With rev-vdW-DF2, we obtain for ordered In0.5Ga0.5S [Cm, #8] a volume of 22 Å³ per atom.